Calculated properties

We ran PBEsol on Si: silicon with 1 C, 1 P and 1 H added, and 1 Si removed, in charge state +2, structure 7d9f0c and found that its energy difference ΔE with respect to the starting configuration is -2.40 eV.